DFT results

ZrNi6Si4 (P-6m2, No. 187); DFT (r2SCAN); phonon-limited basal-plane resistivity at 300 K: 57.73 μΩ cm; c-axis electron-phonon resistivity at 300 K: 30.87 μΩ cm; electron-phonon coupling parameter: 0.482; electron mean free path at 300 K: 4.615 nm
BaSrPdMg (R3m, No. 160); DFT (r2SCAN); phonon-limited basal-plane resistivity at 300 K: 42.50 μΩ cm; c-axis electron-phonon resistivity at 300 K: 41.20 μΩ cm; electron-phonon coupling parameter: 0.262; electron mean free path at 300 K: 9.227 nm
ZrNb2N3 (P-6m2, No. 187); DFT (PBEsol); phonon-limited basal-plane resistivity at 300 K: 24.21 μΩ cm; c-axis electron-phonon resistivity at 300 K: 41.05 μΩ cm; electron-phonon coupling parameter: 0.294; electron mean free path at 300 K: 8.066 nm
NbCu2 (P6/mmm, No. 191), fixed NbAu2 cell; DFT (PBEsol) (remark: doubtful); phonon-limited basal-plane resistivity at 300 K: 78.99 μΩ cm
Au2In (I4/mmm, No. 139); DFT (r2SCAN); phonon-limited basal-plane resistivity at 300 K: 9.035 μΩ cm; c-axis electron-phonon resistivity at 300 K: 8.808 μΩ cm; electron-phonon coupling parameter: 0.514; electron mean free path at 300 K: 10.75 nm
SrAg2Si2 (I4/mmm), on the lattice of SrAg2Zn2; DFT (PBEsol); phonon-limited basal-plane resistivity at 300 K: 17.39 μΩ cm; c-axis electron-phonon resistivity at 300 K: 9.824 μΩ cm; electron-phonon coupling parameter: 0.357; electron mean free path at 300 K: 10.79 nm
Sc2TiAlC (P4/mmm); DFT (r2SCAN); phonon-limited basal-plane resistivity at 300 K: 32.40 μΩ cm; c-axis electron-phonon resistivity at 300 K: 25.54 μΩ cm; electron-phonon coupling parameter: 0.218; electron mean free path at 300 K: 7.316 nm
MoCu4 (I4/mmm, No. 139); DFT (r2SCAN); phonon-limited basal-plane resistivity at 300 K: 6.280 μΩ cm; c-axis electron-phonon resistivity at 300 K: 15.36 μΩ cm; electron-phonon coupling parameter: 0.327; electron mean free path at 300 K: 15.55 nm
NbTiN (P31m, No. 157); DFT (PBEsol) (remark: doubtful); phonon-limited basal-plane resistivity at 300 K: 68.11 μΩ cm; c-axis electron-phonon resistivity at 300 K: 53.68 μΩ cm; electron-phonon coupling parameter: 0.280; electron mean free path at 300 K: 4.981 nm
YAgAl (P-62m, No. 189); DFT (r2SCAN); phonon-limited basal-plane resistivity at 300 K: 39.14 μΩ cm; c-axis electron-phonon resistivity at 300 K: 26.24 μΩ cm; electron-phonon coupling parameter: 0.410; electron mean free path at 300 K: 5.172 nm
TiZrSnC (P6_3mc, No. 186); DFT (r2SCAN); phonon-limited basal-plane resistivity at 300 K: 13.12 μΩ cm; c-axis electron-phonon resistivity at 300 K: 30.40 μΩ cm; electron-phonon coupling parameter: 0.313; electron mean free path at 300 K: 9.134 nm
HfNbC2 (R-3m); DFT (PBEsol); phonon-limited basal-plane resistivity at 300 K: 18.83 μΩ cm; c-axis electron-phonon resistivity at 300 K: 16.59 μΩ cm; electron-phonon coupling parameter: 0.536; electron mean free path at 300 K: 6.084 nm
Ti4ZnAlN2 (P-6m2); DFT (r2SCAN); phonon-limited basal-plane resistivity at 300 K: 35.64 μΩ cm; c-axis electron-phonon resistivity at 300 K: 86.78 μΩ cm; electron-phonon coupling parameter: 0.233; electron mean free path at 300 K: 6.888 nm
Ir3Ge (I4/mcm); DFT (r2SCAN); phonon-limited basal-plane resistivity at 300 K: 97.03 μΩ cm; c-axis electron-phonon resistivity at 300 K: 72.47 μΩ cm; electron-phonon coupling parameter: 0.561; electron mean free path at 300 K: 3.067 nm
rock salt HfN (Fm-3m, No. 225), biaxially strained by +2% in the (111) plane, cell otherwise fixed; DFT (r2SCAN); phonon-limited basal-plane resistivity at 300 K: 19.51 μΩ cm; c-axis electron-phonon resistivity at 300 K: 19.95 μΩ cm; electron-phonon coupling parameter: 1.094; electron mean free path at 300 K: 3.568 nm [expt.: unstrained HfN (cubic, Fm-3m): resistivity = 33 μΩ cm (298 K); unstrained HfN (fcc, Fm-3m): resistivity = 33 μΩ cm]
Zr3Zn (I4/mmm, No. 139); DFT (PBEsol); phonon-limited basal-plane resistivity at 300 K: 36.80 μΩ cm; c-axis electron-phonon resistivity at 300 K: 44.22 μΩ cm; electron-phonon coupling parameter: 0.330; electron mean free path at 300 K: 5.432 nm
PdNi4Zn5 (P4/mmm); DFT (r2SCAN); phonon-limited basal-plane resistivity at 300 K: 5.289 μΩ cm; c-axis electron-phonon resistivity at 300 K: 3.706 μΩ cm; electron-phonon coupling parameter: 0.144; electron mean free path at 300 K: 26.18 nm
HfVCN (P-6m2, No. 187); DFT (r2SCAN) (remark: doubtful); phonon-limited basal-plane resistivity at 300 K: 50.69 μΩ cm; c-axis electron-phonon resistivity at 300 K: 57.69 μΩ cm; electron-phonon coupling parameter: 0.163; electron mean free path at 300 K: 11.06 nm
W2Ag2CuAl3 (P4mm, No. 99); DFT (r2SCAN); phonon-limited basal-plane resistivity at 300 K: 52.87 μΩ cm; c-axis electron-phonon resistivity at 300 K: 56.27 μΩ cm; electron-phonon coupling parameter: 0.314; electron mean free path at 300 K: 5.340 nm
Ta3B2S (P6_3/mmc, No. 194); DFT (r2SCAN); phonon-limited basal-plane resistivity at 300 K: 20.20 μΩ cm; c-axis electron-phonon resistivity at 300 K: 31.55 μΩ cm; electron-phonon coupling parameter: 0.415; electron mean free path at 300 K: 7.796 nm
V2CuC (R3m, No. 160), fixed V2RhC cell; DFT (r2SCAN); phonon-limited basal-plane resistivity at 300 K: 61.48 μΩ cm; c-axis electron-phonon resistivity at 300 K: 62.78 μΩ cm; electron-phonon coupling parameter: 0.915; electron mean free path at 300 K: 1.593 nm
HfMgB4 (P6/mmm, No. 191), periodic 2/2 multilayer; DFT (PBEsol); phonon-limited basal-plane resistivity at 300 K: 6.146 μΩ cm; c-axis electron-phonon resistivity at 300 K: 25.45 μΩ cm; electron-phonon coupling parameter: 0.362; electron mean free path at 300 K: 30.64 nm
MgIrNi2C (P4/mmm, No. 123); DFT (r2SCAN); phonon-limited basal-plane resistivity at 300 K: 36.38 μΩ cm; c-axis electron-phonon resistivity at 300 K: 35.02 μΩ cm; electron-phonon coupling parameter: 0.603; electron mean free path at 300 K: 5.367 nm
NbAuAl (I4mm, No. 107); DFT (r2SCAN); phonon-limited basal-plane resistivity at 300 K: 30.88 μΩ cm; c-axis electron-phonon resistivity at 300 K: 77.81 μΩ cm; electron-phonon coupling parameter: 0.709; electron mean free path at 300 K: 4.682 nm
Sr3ZnMg3Si2 (P-62m, No. 189), fixed Sr3ZnAl3Si2 cell; DFT (PBEsol); phonon-limited basal-plane resistivity at 300 K: 63.54 μΩ cm; c-axis electron-phonon resistivity at 300 K: 46.45 μΩ cm; electron-phonon coupling parameter: 0.349; electron mean free path at 300 K: 5.409 nm
ZrCu6Al (P4/mmm, No. 123), fixed ZrNi6Al cell; DFT (PBEsol); phonon-limited basal-plane resistivity at 300 K: 29.01 μΩ cm; c-axis electron-phonon resistivity at 300 K: 73.44 μΩ cm; electron-phonon coupling parameter: 0.478; electron mean free path at 300 K: 3.897 nm
PdIrGe (P6_3mc, No. 186); DFT (r2SCAN); phonon-limited basal-plane resistivity at 300 K: 8.050 μΩ cm; c-axis electron-phonon resistivity at 300 K: 17.48 μΩ cm; electron-phonon coupling parameter: 0.277; electron mean free path at 300 K: 13.94 nm
La2PdAl6 (P-3m1, No. 164); DFT (r2SCAN); phonon-limited basal-plane resistivity at 300 K: 67.21 μΩ cm; c-axis electron-phonon resistivity at 300 K: 89.89 μΩ cm; electron-phonon coupling parameter: 0.651; electron mean free path at 300 K: 3.086 nm
CuGaTe2 (R-3m, No. 166); DFT (PBEsol); phonon-limited basal-plane resistivity at 300 K: 27.55 μΩ cm; c-axis electron-phonon resistivity at 300 K: 23.91 μΩ cm; electron-phonon coupling parameter: 0.930; electron mean free path at 300 K: 3.805 nm
NiAs-type AlAs (P6_3/mmc, No. 194); DFT (r2SCAN); phonon-limited basal-plane resistivity at 300 K: 45.89 μΩ cm; c-axis electron-phonon resistivity at 300 K: 29.18 μΩ cm; electron-phonon coupling parameter: 0.387; electron mean free path at 300 K: 9.836 nm
Hf4CN (I-4m2, No. 119); DFT (r2SCAN); phonon-limited basal-plane resistivity at 300 K: 29.12 μΩ cm; c-axis electron-phonon resistivity at 300 K: 28.11 μΩ cm; electron-phonon coupling parameter: 0.367; electron mean free path at 300 K: 6.195 nm
fcc Ca (Fm-3m, No. 225), [111] axis strained uniaxially by +1.5%; DFT (r2SCAN); phonon-limited basal-plane resistivity at 300 K: 5.792 μΩ cm; c-axis electron-phonon resistivity at 300 K: 6.074 μΩ cm; electron-phonon coupling parameter: 0.128; electron mean free path at 300 K: 23.32 nm [expt.: unstrained Ca (Fm-3m): resistivity = 3.42 μΩ cm (under normal conditions); unstrained Ca (fcc, Fm-3m): resistivity = 3.43 μΩ cm]